Calculated properties

- a-Al-Sc-Si-O-N (cation ratio Al:Sc:Si = 63:23:14, N/(N+O) = 0.5): r2SCAN+rVV10 (remark: a learned potential made the glass) mean Z*_Al 2.69 e, mean Z*_N -2.49 e, mean Z*_O -2.17 e, mean Z*_Sc 3.49 e, mean Z*_Si 3.10 e
- amorphous hafnium niobium oxide (Hf₀.₉₂Nb₀.₀₈O₂.₀₄): r2SCAN+rVV10 (remark: a learned potential made the glass) mean Z*_Hf 5.08 e, mean Z*_Nb 5.62 e, mean Z*_O -2.52 e